Task: estimate the r2SCAN+rVV10 result for a-Sn$_{0.44}$In$_{0.36}$W$_{0.2}$O$_{2.02}$ (remark: a learned potential made the glass).
Answer: harmonic heat capacity (100 K) 0.155 J/(g K), harmonic heat capacity (150 K) 0.225 J/(g K), harmonic heat capacity (200 K) 0.279 J/(g K), harmonic heat capacity (250 K) 0.319 J/(g K), harmonic heat capacity (300 K) 0.349 J/(g K) and harmonic heat capacity (400 K) 0.389 J/(g K)

Q: What does r2SCAN meta-GGA give for Co$_{0.6}$Fe$_{0.29}$P$_{0.11}$ metallic glass (remark: a learned potential made the glass)?
A: The harmonic heat capacity (500 K) is 0.439 J/(g K) and the harmonic heat capacity (600 K) is 0.444 J/(g K).

Task: estimate the r2SCAN+rVV10 result for a-In$_{0.49}$W$_{0.19}$Sn$_{0.18}$Zn$_{0.14}$O$_{1.805}$ (remark: a learned potential made the glass).
Answer: harmonic heat capacity (500 K) 0.416 J/(g K) and harmonic heat capacity (600 K) 0.429 J/(g K)

Q: What does r2SCAN+rVV10 give for amorphous Sn79Al7In7Zn7 oxide (remark: a learned potential made the glass)?
A: The harmonic heat capacity (500 K) is 0.460 J/(g K) and the harmonic heat capacity (600 K) is 0.475 J/(g K).